Computed values

Within PET-MAD-S 1.6 (machine-learned potential), Li3PdGa2Al3 [P-62m] is found to have a Hill-averaged shear modulus G_H of 43.29 GPa, an E_VRH of 106.1 GPa, an elastic tensor component C11 of 145.4 GPa, an elastic tensor component C12 of 38.97 GPa, an elastic tensor component C13 of 32.93 GPa and an elastic tensor component C33 of 93.53 GPa. Ag2ZnSiSSe3 [Cm, monoclinic] was studied in GGA-PBEsol, where its Hill-averaged shear modulus G_H equals 19.01 GPa, its E_VRH equals 51.82 GPa, its Poisson's ratio ν_H in the Hill approximation equals 0.363, its longitudinal wave speed c_L in a polycrystal equals 4.087 km/s and its polycrystalline transverse sound velocity equals 1.893 km/s. Within SevenNet-l3i5 (machine-learned potential), the magnesium cadmium tin telluride MgCd2Sn2Te5 [R-3m, rhombohedral] is found to have a Hill-averaged shear modulus G_H of 14.49 GPa, an E_VRH of 39.04 GPa, an elastic tensor component C11 of 63.67 GPa, an elastic tensor component C12 of 32.12 GPa, an elastic tensor component C13 of 32.12 GPa and an elastic tensor component C33 of 63.88 GPa. Cs2PtC6N6 [P-31m, trigonal] was studied in GGA-PBEsol, where its Hill-averaged shear modulus G_H equals 3.76 GPa, its E_VRH equals 10.30 GPa, its elastic tensor component C11 equals 18.45 GPa, its elastic tensor component C12 equals 11.96 GPa and its elastic tensor component C13 equals 11.78 GPa. Within SevenNet-0 (machine-learned potential), La4SnPTe2 [P2/m] is found to have a Hill-averaged shear modulus G_H of 21.84 GPa, an E_VRH of 57.95 GPa, a Poisson's ratio ν_H in the Hill approximation of 0.327, a longitudinal wave speed c_L in a polycrystal of 3.762 km/s, a polycrystalline transverse sound velocity of 1.909 km/s and a Debye characteristic temperature from elastic data of 198.1 K. Within SevenNet-0 (machine-learned potential), Ti3Si4C7 [R3m, rhombohedral] is found to have a Hill-averaged shear modulus G_H of 51.88 GPa, an E_VRH of 143.2 GPa, an elastic tensor component C11 of 311.1 GPa, an elastic tensor component C12 of 150.6 GPa, an elastic tensor component C13 of 130.2 GPa and an elastic tensor component C33 of 339.5 GPa. the silver aluminum lead oxide AgAlPbO4 [I-4, tetragonal] was studied in MACE-MPA-0 (machine-learned potential), where its Hill-averaged shear modulus G_H equals 13.33 GPa, its E_VRH equals 35.91 GPa, its elastic tensor component C11 equals 51.22 GPa, its elastic tensor component C12 equals 23.96 GPa, its elastic tensor component C13 equals 37.34 GPa and its elastic tensor component C33 equals 66.84 GPa. Within MACE-MPA-0 (machine-learned potential), Pd2Sn [Cmc21] is found to have a Hill-averaged shear modulus G_H of 31.03 GPa, an E_VRH of 85.07 GPa, a Poisson's ratio ν_H in the Hill approximation of 0.371, a longitudinal wave speed c_L in a polycrystal of 3.826 km/s, a polycrystalline transverse sound velocity of 1.734 km/s and a Debye characteristic temperature from elastic data of 223.0 K. intermetallic Pt3Ag7 [Amm2, orthorhombic] was studied in EAM (force field), where its Hill-averaged shear modulus G_H equals 43.00 GPa, its E_VRH equals 116.3 GPa, its Poisson's ratio ν_H in the Hill approximation equals 0.353, its longitudinal wave speed c_L in a polycrystal equals 3.678 km/s, its polycrystalline transverse sound velocity equals 1.755 km/s and its Debye characteristic temperature from elastic data equals 233.5 K. Within PET-OMat-S (machine-learned potential), the manganese osmium silicide MnOsSi2 [P21, monoclinic] is found to have a Hill-averaged shear modulus G_H of 101.3 GPa, an E_VRH of 257.3 GPa, a Poisson's ratio ν_H in the Hill approximation of 0.269, a longitudinal wave speed c_L in a polycrystal of 5.701 km/s, a polycrystalline transverse sound velocity of 3.204 km/s and a Debye characteristic temperature from elastic data of 455.3 K. intermetallic FeCo3Au3 [Cm, monoclinic] was studied in EAM (force field), where its Hill-averaged shear modulus G_H equals 42.28 GPa, its E_VRH equals 117.0 GPa, its Poisson's ratio ν_H in the Hill approximation equals 0.384, its longitudinal wave speed c_L in a polycrystal equals 3.955 km/s, its polycrystalline transverse sound velocity equals 1.718 km/s and its Debye characteristic temperature from elastic data equals 241.8 K. Within MACE-MPA-0 (machine-learned potential), intermetallic Co2FeNi6 [C2/m, monoclinic] is found to have a Hill-averaged shear modulus G_H of 102.0 GPa, an E_VRH of 262.6 GPa, a Poisson's ratio ν_H in the Hill approximation of 0.288, a longitudinal wave speed c_L in a polycrystal of 6.245 km/s, a polycrystalline transverse sound velocity of 3.409 km/s and a Debye characteristic temperature from elastic data of 508.1 K.